1. monoclinic P21/c Hf0.5Zr0.5O2 doped with 18.8% Sn on the cation sites, stress-free, one quasi-random Hf13Zr13Sn6O64 cell: DFT (r2SCAN) (remark: not checked against measurements) shortest lattice parameter of the pseudocubic cell 5.142 Å, second-longest pseudocubic lattice parameter 5.143 Å, length of the longest pseudocubic cell edge 5.374 Å
2. dissociation of adsorbed HCOOH into adsorbed COOH and H on Ni(111): rev-vdW-DF2 (remark: not checked against measurements) reaction energy with each species adsorbed separately -0.40 eV
3. amorphous In-Ga-Zn-O (In:Ga:Zn = 5:1:3), In atom (bonded to 6 O at 2.06 to 2.29 Å), defect-free, quenched sample 4: LAK on r²SCAN geometries (remark: such values missed their lab check, which had only other elements; a learned potential made the glass; the sign means little, as η is near 1) ¹¹⁵In quadrupolar coupling constant C_Q -176 MHz
4. monoclinic HfO2 (space group P21/c), Ir on Hf's site, net spin 0 μB at charge -1 and 1 μB at charge -2: HISS (remark: a lower electronic state was found; one charge is never the lowest (negative U); one vibration describes it poorly; the host also self-traps holes; such values missed their lab check) emission FWHM at 0 K for hole capture in charge state -2 0.40 eV
5. reaction SiH4* → SiH3* + H* on Ni/Si-terminated NiSi(111) precovered with 1.9 (Cp) per nm², 1.54 nm² cell: optB88-vdW//rev-vdW-DF2 (remark: not checked against measurements) reaction energy with each species adsorbed separately -1.24 eV
6. dissociation of adsorbed SiH2Br2 into adsorbed SiH2Br and Br on W(110): rev-vdW-DF2 (remark: not checked against measurements) reaction energy with each species adsorbed separately -1.00 eV
7. amorphous In-Ga-Zn oxide (In:Ga:Zn = 3:1:1), Ga atom (with a share of the trapped electrons; neighbours O at 1.86, 1.88 and 1.95 Å; nearest metal Zn at 2.34 Å; 2.62 Å from the defect) at interstitial H (charge -1; as a hydroxyl; nearest metals Zn at 2.3 Å, Zn at 2.4 Å, Ga at 2.5 Å, Ga at 2.6 Å and In at 2.6 Å): HSE06 on r²SCAN geometries (remark: such values missed their lab check; a learned potential made the glass; it may ionize in a larger cell; metals trap two of the electrons, and in HSE06 such forms are almost never as stable as charge +1) C_Q(⁷¹Ga) -27.4 MHz, asymmetry parameter of the nuclear quadrupole interaction 0.77
8. supported Ir4 cluster on the bare (10-10) facet of ZnO in the wurtzite (B4) structure, lowest form found, unreacted with the surface: r²SCAN+rVV10 (remark: this method missed its lab check; rests on an intact structure that is metastable against reacting with the surface; the flat form isn't level) E_b/n relative to isolated adatoms (positive = attractive) 2.07 eV, dissociation energy for loss of one atom as an isolated adatom 2.73 eV, formation energy per atom with respect to bulk metal 2.75 eV, energy released per atom on forming the adsorbed cluster from free gas-phase atoms (positive if exothermic) 4.83 eV, E_2 + E_2 − E_N (adsorbed clusters, N the total number of atoms) 3.03 eV
9. gaseous TaHCl4⁺, doublet, cation of: tetrachlorohydridotantalum: ωB97X-D3(BJ) minimum Hirshfeld spin population on any Cl atom 0.02, max. Hirshfeld spin on any one Cl atom 0.06
10. amorphous In-Ga-Zn-O (In:Ga:Zn = 1:1:2), In atom (neighbours O at 2.09, 2.11, 2.17, 2.20 and 2.23 Å; nearest metal In at 3.06 Å; 4.45 Å from the defect) at an O vacancy (charge +1; the missing O was bonded to 2 In and 2 Zn; nearest metals Zn at 2.0 Å, In at 2.1 Å, In at 2.3 Å, Zn at 2.5 Å and In at 3.2 Å): LAK on r²SCAN geometries (remark: a learned potential made the glass; this form is never the stable one in HSE06) s-orbital spin population in the atom's PAW sphere 0.004 electrons, p component of the local spin magnetization in the PAW sphere 0.002 electrons, d-projected spin population within the atomic PAW sphere 0.000 electrons
11. acetone adsorbed on bare Co(0001), coverage 1.19 per nm², intact: rev-vdW-DF2 (remark: the same calculation in r2SCAN+rVV10 missed its lab check) adsorption energy, negative when adsorption is favourable -0.90 eV
12. TaC (space group Fm-3m), Li migration by the vacancy mechanism, on Ta's site, paired with a vacancy of Ta: DFT (r2SCAN) (remark: this method missed its lab check; the lowest pair isn't fully relaxed; may not be converged with the cell's size) activation energy of diffusion at a fixed vacancy concentration 4.89 eV